Compound; Symmetry; Theory; Lattice parameter a [angstrom]; Unit-cell parameter c [angstrom]
TaNb2W3C3; P3m1, No. 156; r2SCAN meta-GGA; 3.093; 14.32